DFT results

r2SCAN+rVV10 run on S on Mo's site in free-standing monolayer MoS2 (2H) under 2% biaxial tension finished: favoured charge state q for EF in the middle of the gap = 0.00 e